First-principles data

monoclinic Ru5GeSi2 (P2/m, #10) by RPBE (remark: doubtful: the average over energy may be far from the value at the Fermi level itself, and can even change the other way) → electronic density of states near the Fermi level (within about 0.4 eV) 0.779 states/eV per atom
Te (Pm-3m) by DFT (PBEsol) → electronic density of states near the Fermi level (within about 0.4 eV) 0.553 states/eV per atom
trigonal PbSi3C2Ge2 (P3m1, #156) by r2SCAN meta-GGA → electronic density of states near the Fermi level (within about 0.4 eV) 0.234 states/eV per atom
normal spinel NiAl2O4, +1.5% [110] uniaxial strain by DFT (PBEsol) → electronic density of states near the Fermi level (within about 0.4 eV) 0.410 states/eV per atom, spin polarisation near the Fermi level -99.87 %, highest spin moment of any atom 1.562 μ_B, E_strain 0.923 meV per atom, uniaxial normal stress (compression negative) 2.198 GPa
trigonal TiMo2NbS8 (titanium molybdenum niobium sulfide) (P3m1, #156), -3% uniaxial deformation along [1-100], cell otherwise fixed by PBE+D3(BJ) → electronic density of states near the Fermi level (within about 0.4 eV) 0.288 states/eV per atom, E_strain 10.91 meV per atom, uniaxial normal stress (compression negative) -6.356 GPa
tetragonal CrTi5ZrN7 (chromium titanium zirconium nitride) (I4mm, #107) by DFT (PBEsol) → electronic density of states near the Fermi level (within about 0.4 eV) 0.416 states/eV per atom, spin polarisation near the Fermi level 1.57 %, highest spin moment of any atom 1.888 μ_B
monoclinic Pt2Pd2GeSi (Cm, #8), -2.4% [010] uniaxial strain by r2SCAN meta-GGA → electronic density of states near the Fermi level (within about 0.4 eV) 0.295 states/eV per atom, E_strain 3.110 meV per atom, uniaxial normal stress (compression negative) -2.595 GPa
monoclinic Ge8Si7C (Cm, #8), -2.4% [001] uniaxial strain by DFT-LDA → electronic density of states near the Fermi level (within about 0.4 eV) 0.084 states/eV per atom, E_strain 4.708 meV per atom, uniaxial normal stress (compression negative) -3.172 GPa
trigonal Ni2HgSe3 (nickel mercury selenide) (P-3m1, #164) by DFT (PBE) → electronic density of states near the Fermi level (within about 0.4 eV) 0.299 states/eV per atom
hexagonal Na5LiSe6 (sodium lithium selenide) (P-62m, #189), at p = 6 GPa by DFT (PBEsol) (remark: doubtful: the k-mesh, or the interpolation on it, may be too coarse) → electronic density of states near the Fermi level (within about 0.4 eV) 0.309 states/eV per atom
hexagonal Ru7B3 (ruthenium boride) (P63mc, #186) by DFT-LDA → electronic density of states near the Fermi level (within about 0.4 eV) 0.868 states/eV per atom
monoclinic Ta3NbTi2C6 (tantalum niobium titanium carbide) (C2, #5), at p = 20 GPa by optB88-vdW → electronic density of states near the Fermi level (within about 0.4 eV) 0.299 states/eV per atom
monoclinic MoCrGe2S2 (P2/m, #10), ε_biax = -3% in the (001) plane by DFT (PBEsol) → electronic density of states near the Fermi level (within about 0.4 eV) 0.603 states/eV per atom, highest spin moment of any atom 1.288 μ_B, E_strain 12.80 meV per atom, half-trace of the in-plane stress tensor (compression negative) -4.096 GPa
trigonal TaMo2N3 (tantalum molybdenum nitride) (P-3m1, #164), ε_biax = -1.5% in the (10-10) plane by DFT (PBEsol) → electronic density of states near the Fermi level (within about 0.4 eV) 0.404 states/eV per atom, E_strain 10.10 meV per atom, half-trace of the in-plane stress tensor (compression negative) -11.01 GPa
orthorhombic WS2 (tungsten sulfide) (Pmn21, #31) by r²SCAN+rVV10 → electronic density of states near the Fermi level (within about 0.4 eV) 0.272 states/eV per atom
cubic intermetallic Ti6Ni7Ga16 (Fm-3m, #225), at p = 3 GPa by DFT (PBEsol) → electronic density of states near the Fermi level (within about 0.4 eV) 0.431 states/eV per atom
Ag2CuIn (P3m1), at 4 GPa by DFT (PBEsol) → electronic density of states near the Fermi level (within about 0.4 eV) 0.293 states/eV per atom
Ta3V7Ge6 (P-62m), +1.5% biaxial strain in the (10-10) plane by DFT (PBE) → electronic density of states near the Fermi level (within about 0.4 eV) 0.757 states/eV per atom, E_strain 7.678 meV per atom, half-trace of the in-plane stress tensor (compression negative) 4.940 GPa
hexagonal ordered Hf0.5Zr0.5N (P-6m2, #187), P-6m2 configuration, 50% heteroatomic pairs by AM05 (remark: doubtful: the k-mesh, or the interpolation on it, may be too coarse) → electronic density of states near the Fermi level (within about 0.4 eV) 0.239 states/eV per atom
rhombohedral Fe5CuSe6 (iron copper selenide) (R-3, #148), ε_biax = +1% in the (0001) plane by DFT (PBE) → electronic density of states near the Fermi level (within about 0.4 eV) 0.964 states/eV per atom, spin polarisation near the Fermi level -34.74 %, highest spin moment of any atom 2.562 μ_B, E_strain 1.452 meV per atom, half-trace of the in-plane stress tensor (compression negative) 1.302 GPa
trigonal Cr5NiTe6 (chromium nickel telluride) (P-3m1, #164) by DFT-LDA → electronic density of states near the Fermi level (within about 0.4 eV) 0.797 states/eV per atom, spin polarisation near the Fermi level 4.70 %, highest spin moment of any atom 2.734 μ_B
trigonal TiMoN2 (titanium molybdenum nitride) (P-3m1, #164) by DFT-LDA → electronic density of states near the Fermi level (within about 0.4 eV) 0.362 states/eV per atom
Sr2Hg2CTe (P-6), at 1.5 GPa by SCAN → electronic density of states near the Fermi level (within about 0.4 eV) 0.244 states/eV per atom
WTiC (Pna21) by DFT (PBEsol) → electronic density of states near the Fermi level (within about 0.4 eV) 0.450 states/eV per atom
TiTaAlC (P-6m2) by RPBE → electronic density of states near the Fermi level (within about 0.4 eV) 0.334 states/eV per atom
monoclinic Ti6C5 (titanium carbide) (C2/m, #12), lattice fixed to that of Hf6C5 by DFT-LDA → electronic density of states near the Fermi level (within about 0.4 eV) 0.518 states/eV per atom
NbWAl10 (P312), +0.75% biaxial strain in the (0001) plane by DFT (PBEsol) (remark: doubtful) → electronic density of states near the Fermi level (within about 0.4 eV) 0.309 states/eV per atom
monoclinic Co3Ni2Si10 (cobalt nickel silicide) (C2/m, #12) by DFT (PBEsol) → electronic density of states near the Fermi level (within about 0.4 eV) 0.221 states/eV per atom
trigonal Al2NP (P3m1, #156) by PBE+D3(BJ) → electronic density of states near the Fermi level (within about 0.4 eV) 0.189 states/eV per atom
orthorhombic NbW2MoS8 (niobium tungsten molybdenum sulfide) (Pmm2, #25), lattice fixed to that of NbW2MoSe8 by rev-vdW-DF2 → electronic density of states near the Fermi level (within about 0.4 eV) 0.225 states/eV per atom
trigonal TaVCN (P31m, #157), +1.5% uniaxial deformation along [11-20], cell otherwise fixed by RPBE → electronic density of states near the Fermi level (within about 0.4 eV) 0.632 states/eV per atom
Ti8C5 (R-3m), +3% biaxial strain in the (0001) plane by DFT (PBEsol) → electronic density of states near the Fermi level (within about 0.4 eV) 0.512 states/eV per atom, E_strain 26.87 meV per atom, half-trace of the in-plane stress tensor (compression negative) 11.39 GPa